DFT results

## Ca6SeS5 [C2/m]
r2SCAN meta-GGA results
gap slope with pressure: -38.3 meV/GPa
calculated gap slope with log volume: 2.28 eV
calculated least direct gap slope with log volume: 1.32 eV
hydrostatic bulk modulus: 59.6 GPa

## MgAg7Ga2Sn2 [Cmmm]
r2SCAN meta-GGA results
quadrupole coupling size (Ga): 1.76 MHz
highest NQR line (Ga): 0.883 MHz
field gradient Vzz (Sn): -3.65 ×10²¹ V/m²
field gradient's asymmetry (Sn): 0.28

## Hf2TiTaN [P4/mmm]
r2SCAN meta-GGA results
remark: metallic, and in good metals electrons carry most of the heat
bulk over shear modulus: 1.78
longitudinal sound speed: 5.08 km/s
transverse sound speed: 2.88 km/s
mean sound speed: 3.20 km/s
Debye temperature: 375 K
minimum lattice thermal conductivity: 0.93 W/(m K)

## Ca4Bi2O [I4/mmm]
r2SCAN+rVV10 results
quadrupole coupling size (O): 1.85 MHz
highest NQR line (O): 0.554 MHz

## Y10Ge3Si3 [P-62m]
r2SCAN meta-GGA results
reflectance (450 nm): 48 %
reflectance (550 nm): 44 %
reflectance (633 nm): 47 %
reflectance (650 nm): 47 %

## MnPd2Au3 [Fddd]
r2SCAN meta-GGA results
calculated band gap with spin-orbit coupling: 0.00 eV

## Na2SnS2F2 [C2/m]
r2SCAN meta-GGA results
electron mass (along b): 0.47 m_e
electron mass (along c): 1.1 m_e
electron mass (normal to the bc plane): 25 m_e

## RuRh4Pd [P4/mmm]
r2SCAN meta-GGA results
volume: 14 Å³/atom

## V2MoSn [P4/mmm]
r2SCAN meta-GGA results
wavelength (dip in reflectance): 460 nm
reflectance (dip in reflectance): 54 %

## Zr2CoPdCu [P21/m]
r2SCAN meta-GGA results
states at the Fermi level per eV per atom of its element (Zr 4d): 0.91
states at the Fermi level per eV per atom of its element (Co 3d): 0.62
states at the Fermi level per eV per atom of its element (Pd 4d): 0.15
states at the Fermi level per eV per atom of its element (Cu 3d): 0.095

## Sc3Rh3Ga8 [Immm]
r2SCAN meta-GGA results
unscreened plasma energy of free electrons: 3.12 eV
least unscreened plasma energy over polarisations: 2.53 eV
lowest plasmon: 14.62 eV
sunlight absorbed by an opaque piece: 43 %
daylight through a 10 nm film: 21 %
width of hyperbolic range: 0.00 eV

## CaTi3O7 [Pnma]
r2SCAN shifted to the HSE06 gap results
refractive index at long wavelengths: 1.94
electronic permittivity: 3.76
refractive index at 589 nm: 1.98
birefringence at long wavelengths: 0.203
birefringence at 589 nm: 0.212
Abbe number: 35

## KMnNpO6 [P312]
r2SCAN+U results
calculated band gap: 1.3 eV

## Ag3ZnGa7 [C2/m]
r2SCAN meta-GGA results
absorption of a small sphere in water (400 to 700 nm): 8.2 μm²/μm³
absorption of a small sphere in water (700 to 1350 nm): 2.2 μm²/μm³

## SrIn2Ge2 [P-3m1]
r2SCAN meta-GGA results
reflectance (450 nm): 59 %
reflectance (550 nm): 51 %
reflectance (633 nm): 49 %
reflectance (650 nm): 49 %

## ScCmO3 [Pnma]
r2SCAN meta-GGA results
nearest neighbours (Sc–O): 2.09 Å
nearest neighbours (Cm–O): 2.31 Å

## LaPtP [I41md]
r2SCAN meta-GGA results
mean interband ε2 from 800 to 2500 nm: 15

## RaEuZr2O6 [P4/mmm]
r2SCAN meta-GGA results
mean electron mass: 0.53 m_e

## ScMnP [P-62m]
r2SCAN meta-GGA results
colour CIELAB (L*): 75
colour CIELAB (a*): -1
colour CIELAB (b*): 14
colour CIELAB (C*): 14

## Y3Pd2Ag3 [P-62m]
r2SCAN meta-GGA results
remark: metallic, and in good metals electrons carry most of the heat
bulk over shear modulus: 2.72
longitudinal sound speed: 3.98 km/s
transverse sound speed: 1.98 km/s
mean sound speed: 2.22 km/s
Debye temperature: 237 K
minimum lattice thermal conductivity: 0.57 W/(m K)

## Sr2RuGa6 [P-3m1]
r2SCAN meta-GGA results
resistivity times mean free path along worst axis: 27.9 ×10⁻¹⁶ Ω m²

## C8H6ClNO3 [P43]
r2SCAN+rVV10 results
field gradient Vzz (N): -8.23 ×10²¹ V/m²
field gradient's asymmetry (N): 0.15
quadrupole coupling size (N): 4.07 MHz
highest NQR line (N): 3.20 MHz
field gradient Vzz (Cl): 39.3 ×10²¹ V/m²
field gradient's asymmetry (Cl): 0.05

## Mg5TaIr6 [Immm]
r2SCAN meta-GGA results
states at the Fermi level per eV per atom of its element (Ta 5d): 0.36
states at the Fermi level per eV per atom of its element (Ir 5d): 0.33

## ScHfAl6 [P4/mmm]
r2SCAN meta-GGA results
interband ε2 (3 eV): 21
interband ε2 (5 eV): 12